DFT results

When a beta-O7Si2Y2(110) slab (t_film = 10.8 Å) is calculated with DFT (PBE), the nearest-neighbor distance averaged over all atoms is 1.749 Å, the film thickness (nucleus to nucleus) is 9.703 Å and the shortest nearest-neighbor distance is 1.629 Å.
In experiments on Sn (β (white), I41/amd), the work function is 4.42 eV (photoelectric). When a (001)-oriented surface of white tin (Sn) (t_film = 11.1 Å) is calculated with DFT (r2SCAN), the work function φ is 4.19 eV.
We ran RPBE on a beta-Ga2O3(100) slab (t_film = 18.2 Å) (remark: doubtful: it includes the strain energy of another functional's geometry) and found that its surface energy per unit area is 0.31 J/m^2.
We ran PBEsol+D3 on Cl6GeZn (space group C2, #5) (remark: doubtful) and found that its mh* (harmonic average over directions) is 1.889 m₀.
We ran PET-OMat-S (machine-learned potential) on a SSn2Te(010) slab (space group Cm, #8) (t_film = 8.5 Å) and found that its surface energy per unit area is 0.14 J/m^2.
When AsCo2SbSe2 (space group P2_1, #4) is calculated with PET-OMat-S (machine-learned potential), the bulk modulus K is 117 GPa.
We ran PET-OMat-S (machine-learned potential) on Ge5Si7 (space group Cm, #8) and found that its bulk modulus K is 73 GPa.
We ran r2SCAN+D3(BJ) on the neutral Ge vacancy in stannite CdCu2GeSe4 (32-site supercell) (remark: doubtful) and found that its net spin magnetization integrated over the cell is 0.045 μB.
We ran r2SCAN+rVV10 on Ge7Sn3 (space group Imm2, #44) (remark: doubtful: it includes the strain energy of another functional's geometry) and found that its enthalpy of formation is 0.04 eV per atom.
When Rh3Si2 (space group P-3m1) is calculated with DFT (PBEsol), the a-axis lattice constant is 3.958 Å, the lattice parameter c is 5.039 Å, the density ρ is 8.865 g/cm^3, the nearest-neighbor distance averaged over all atoms is 2.399 Å and the shortest nearest-neighbor distance is 2.375 Å.
We ran DFT (LDA) on Mn3Pt (space group P6_3/mmc, #194) and found that its a-axis lattice constant is 5.113 Å, its lattice parameter c is 3.963 Å, its density ρ is 13.32 g/cm^3, its nearest-neighbor distance averaged over all atoms is 2.381 Å and its shortest nearest-neighbor distance is 2.323 Å.
We ran PET-OMat-S (machine-learned potential) on Al3As5BGa (space group R3m, #160) (remark: doubtful: the cell and its end members may not have kept one structure) and found that its ΔE_mix vs. R3m Ga4BAs5 and R3m Al4BAs5 is 2.696 meV atom⁻¹.
When a neutral Ta-on-Sc antisite in ScTaO4 (space group Pc) (24-atom cell, from the pure elements) is calculated with DFT (PBEsol), the formation enthalpy is 3.75 eV.
We ran PET-OMat-S (machine-learned potential) on a B31 GeRh(100) slab (t_film = 5.7 Å) and found that its surface energy per unit area is 1.79 J/m^2.
We ran DFT (LDA) on a sheet of BiSbTe3 (space group R3m) (3 layers) and found that its energy of cleavage is 0.37 J/m^2.
When Fe replacing Ni (site 1 of 2) in Ni3Pt2 (space group C2/m, #12) (1 of 18 replaced) is calculated with MACE-MPA-0 (machine-learned potential), the substitution energy is -0.44 eV.